DFT results

clean Si(001) 2×1, reaction PH3(g) → PH2* + H* (dissociative adsorption; PH2 goes to the Si atom and H to the As atom) at the two atoms of one dimer (bare Si and bare As), cell cross-section 2.36 nm² parallel to the surface
functional: transition-state theory on rev-vdW-DF2//r2SCAN+rVV10
remark: r2SCAN+rVV10 missed its lab check on barriers; a higher saddle may lie on the way
log₁₀ of the rate of crossing the barrier from the gas, per free site, in s⁻¹, at p = 1 Torr and T = 400 °C: 1.8
log₁₀ of the rate of crossing the barrier from the gas, per free site, in s⁻¹, at p = 1 Torr and T = 600 °C: 1.9
log₁₀ of the rate of crossing the barrier from the gas, per free site, in s⁻¹, at p = 1 Torr and T = 800 °C: 2.1
log₁₀ of the rate of crossing the barrier from the gas, per free site, in s⁻¹, at p = 1 Torr and T = 1000 °C: 2.3

N dangling bond (backed by three Ga) with S in place of the N near the interface of Al2SiO5 on GaN(0001), at a depth of 1.2 Å in GaN, measured from interface 2 between its N face (000-1) and Al2SiO5
functional: TASK
remark: one site in one model; one charge is only metastable; the same calculation in HSE06 missed its lab check
Et − Ev (+2/+1), GaN: -1.14 eV

amorphous indium gallium zinc oxide (In:Ga:Zn = 4:1:1 in atomic ratio) with interstitial oxygen, peroxide dumbbell when relaxed at charge 0, O–Zn 2.04 Å and O–In 2.20/2.46 Å at one end, O–In 2.10/2.35 Å at the other, εF at CBM, vs. ½O2
functional: r²SCAN
remark: a learned potential made the glass; not checked against measurements, and a related check on crystals missed; a single hole may be bound too weakly; one site in one model
charged-state formation energy (q = -1): 0.52 eV

La2RhIn8 [No. 123], crystal structure from r2SCAN
functional: r2SCAN+SOC + Boltzmann transport with a constant relaxation time
remark: the same calculation in r2SCAN missed its lab check on Hall coefficients for a constant mean free path; so anisotropic that a polycrystal's value can lie far from the mean
ordinary Hall effect (OHE) coefficient in a weak a-axis magnetic field at 295 K (negative for electrons): -1.82 ×10⁻¹⁰ m³/C
low-field ordinary Hall coefficient RH at 295 K for B ∥ c: -4.88 ×10⁻¹⁰ m³/C
low-field ordinary Hall constant at 295 K, averaged over field directions (positive if hole-like): -2.84 ×10⁻¹⁰ m³/C

Be-substituted rocksalt MgO (1 Be_Mg per 16-f.u. cell), (111) film, 0% epitaxial strain, R3m structure
functional: GGA-PBEsol
remark: not checked against measurements
lowest optical phonon frequency ω(Γ) for the 32-atom cell with no LO-TO correction: 193 1/cm
maximum optical phonon frequency at Γ (32-atom cell, LO–TO splitting neglected): 686 1/cm

Be–B pair (neutral atoms, isolated), lowest-energy state found, with respect to the isolated atoms
functional: scalar-relativistic r2SCAN
remark: not checked against measurements
V(r = 0.25 Å): 383.4 eV
V(r = 0.3 Å): 261.0 eV
V(r = 0.35 Å): 183.0 eV
V(r = 0.4 Å): 132.0 eV
V(r = 0.45 Å): 97.95 eV
V(r = 0.5 Å): 74.69 eV

Si(111) surface with all other surface sites capped by H, reaction Br* + H* → HBr(g) (recombinative desorption) at two neighbouring top atoms (Ge-Br and Ge-H), cell cross-section 1.15 nm² parallel to the surface
functional: rev-vdW-DF2//r2SCAN+rVV10
remark: not checked against measurements
energy change of reaction, final state = separated products: 2.58 eV
reaction energy with products still adsorbed: 2.27 eV
desorption energy of the gas-phase product: 0.32 eV

amorphous In-Ga oxide (In:Ga = 1:5), Ga atom (neighbours O at 1.80, 1.84 and 1.91 Å; nearest metal Ga at 2.77 Å; 1.78 Å from the defect) with the most spin in its sphere at an O vacancy (charge +1; the missing O was bonded to 3 Ga; nearest metals Ga at 1.7 Å, Ga at 1.8 Å, Ga at 2.3 Å, Ga at 2.7 Å and Ga at 3.4 Å)
functional: r²SCAN
remark: a learned potential made the glass; the structure isn't a minimum in HSE06; this form is never the stable one in HSE06
Ns↑ − Ns↓ in the atom's PAW sphere: 0.072 electrons
atomic p spin population (PAW sphere): 0.082 electrons
on-site d spin population (PAW sphere): 0.007 electrons

the gas-phase dissociative ionization e⁻ + SiH3(NEt2) → SiH2(NEt2) + H⁺ + 2 e⁻
functional: CCSD(T)//ωB97X-D3(BJ)
remark: not checked against measurements
thermodynamic energy threshold E_thr at 0 K: 17.38 eV

clean Mo(110) surface, reaction [C5H7O2]* + Mo(NMe2)4 → NMe2* + [C5H7O2]Mo(NMe2)3* (Mo(NMe2)4 = tetrakis(dimethylamido)molybdenum) at a full inhibitor layer of acetylacetone (enol) (bound by Hacac → C5H7O2* + ½ H2; 3.3 per nm²), cell footprint 1.54 nm²
functional: optB88-vdW//r2SCAN+rVV10
remark: not checked against measurements; from a constrained structure, not a true saddle
transition-state level, with the zero of energy at the separated reactants: 3.84 eV
activation barrier from the adsorbed state: 4.74 eV

ZrO2(-111) (monoclinic, clean surface), Zr atom (in C6H18N3Zr; bonded to 3 N, and to 3 O of the surface) of reacted Zr(NMe2)4 (split into C6H18N3Zr (on O and Zr) and C2H6N (on Zr)), surface coverage 0.75 nm⁻²
functional: PBEsol ΔSCF on r2SCAN+rVV10 geometries
remark: its lab check passed, but had no case like this; other products may be lower; less sure for a transition metal in a compound
binding energy offset of the zirconium 3d5/2 photoemission peak from the substrate's own peak: -0.56 eV

vacancy-compensated Mg-doped Pca2₁ ZrO2, Mg on 3.12% of cation sites and vacancies on 1.56% of O sites, in-plane lattice fixed to the polar phase's (111) plane at -3% biaxial strain, most stable orientation of this phase, one Zr31MgO63 special quasirandom structure
functional: r2SCAN+rVV10
mean Bader charge on Mg atoms: 1.76 e
mean Bader charge on Zr atoms: 2.68 e
mean Bader charge on O atoms: -1.35 e